First-principles data

At the r2SCAN meta-GGA level, Ni-site S in CaF2-type NiSi₂ (remark: not checked against measurements) shows a defect relaxation volume of 12.7 Å^3, a dE_f/dε for biaxial strain in the (001) plane, tension positive of -78 meV/% and a dE_f/dε (uniaxial stress ∥ [100], tensile ε > 0) of -23 meV/%. According to r2SCAN meta-GGA, H_O (one H on an O site) in amorphous In-Ga-Zn oxide with In:Ga:Zn = 1:3:6 (per-site values, averaged) (remark: a learned potential made the glass; not checked against measurements; leaves out levels buried in the valence band, so may be too shallow; some of its traps are shallow in r2SCAN, and may ionise in a larger cell) has an occupied defect Kohn–Sham eigenvalue relative to the CBM, charge -1 of -0.42 eV. At the ωB97M-V//PBE0-D3(BJ) level, the gas-phase reaction Hf(OMe)3(OtBu) → Hf(OH)(OMe)3 + Me2C=CH2 (remark: not checked against measurements) shows a one-step enthalpy of the transition state relative to the reactants at 298 K of 254.7 kJ/mol, a Gibbs free energy of activation at 298 K and 1 bar (one step) of 253 kJ/mol, a Gibbs free energy of activation at 500 K and 1 bar (one step) of 252 kJ/mol and a Gibbs free energy of activation at 700 K and 1 bar (one step) of 250 kJ/mol. At the DD-r2SCAN level, Si-site Fe in beta-Si₃N₄ in P6₃/m (μ_tot(q = 0) = 4 μB, μ_tot(q = -1) = 5 μB) (remark: the spin is unsure; may be a broken-symmetry spin state; such values missed their lab check) shows a photon energy of vertical emission on electron capture at charge 0, if radiative of 4.84 eV, an E_opt (vertical), electron photoionization to the conduction band from charge -1 of 6.43 eV, a classical (Franck-Condon) emission energy for radiative hole capture at charge -1 of 0.52 eV and a Franck-Condon photoionization energy for hole release from charge 0 of 2.11 eV. At the r2SCAN on r2SCAN+rVV10 geometries level, one H2 molecule in glassy Al₃O₃N (at the bottleneck of one simulation cell, within a ring of 5 Al, 1 N and 4 O, centered 1.59 Å from the nearest atom of the unperturbed glass, shortest contact H···O 1.40 Å) (remark: not checked against measurements; a learned potential made the glass; for the intact gas, which may also react with the glass) shows an energy barrier for permeation from the gas phase to the highest saddle point on the most favourable path through the glass of 2.04 eV and a bottleneck energy of the easiest diffusion path through the glass, relative to the most stable site of 1.88 eV. At the HSE06 + transition-state theory with a kT/h prefactor level, O-vacancy defect near the interface of an amorphous SiO₂ film on amorphous InGaZnO₄ (model #2) (6.4 Å into the amorphous InGaZnO4 from interface 2, total charge 0, reaction: the O vacancy + H2 → 2 H on its cations) (remark: one path at one site in one model; an end point may not be fully relaxed; more than one step, with one saddle converged; not checked against measurements) shows a log10 of the ZPE-corrected reverse rate constant in s⁻¹ at 125 °C of 0.8 and a log10 of the ZPE-corrected reverse rate constant in s⁻¹ at 400 °C of 6.0. At the LAK on r2SCAN geometries level, an O atom (bonded to 3 Ga at 1.85 to 1.89 Å) in amorphous GaZnO_x (Ga/Zn = 5/1) (quenched sample no. 1, free of defects) (remark: such values missed their lab check; a learned potential made the glass) shows a C_Q(¹⁷O) of 5.09 MHz. According to r2SCAN ΔSCF, O-site Te in beta-Ga₂O₃ (charge 0, on the O site with 3 Ga at 1.84 to 1.94 Å, atom: O with 4 Ga at 1.87 to 2.13 Å, 4.3 Å from the defect) (remark: such values missed their lab check) has a ΔEB(O 1s) relative to the same site in the perfect lattice of 0.24 eV, a ΔEB(O 1s) relative to the perfect-crystal O site average of 0.34 eV, an initial-state component of the oxygen 1s XPS chemical shift, referenced to the same crystallographic site in the defect-free host of 0.19 eV and a ΔEB(O 1s) due to final-state effects (vs. the same site in the pristine host) of 0.05 eV.